First-principles data

Q: What does rev-vdW-DF2 give for the band of the Mo-Cl stretch of Cl bonded to Mo (one mode per cell) at the reacting site after the step Si-H* + MoOCl4 → Si-MoOCl3* + HCl on (2×1)-reconstructed Si(100) surface with each dimer atom capped by a single H (1.2 nm² cell) (remark: not checked against measurements; the product may have lower forms)?
A: The per-cell infrared absorption intensity for light polarized normal to the surface is 63 km/mol.

Q: What does PBEsol give for the band of the Hf-Cl stretch of Cl bonded to Hf (one mode per cell) at the reacting site after the step Zr-O-H* + HfCl4 → Zr-O-HfCl3* + HCl (earlier: ZrCl4 binds at O-H and loses Cl as HCl, then H2O replaces the grafted group's Cl with OH, releasing HCl (three times)) on α-cristobalite SiO2(101) with a single-silanol density of 4.9 nm⁻² (1.6 nm² cell) (remark: not checked against measurements; the product may have lower forms; less sure, as it couples to atoms that were held; rough, from few k-points)?
A: The in-plane IR intensity per cell (x + y) is 53 km/mol.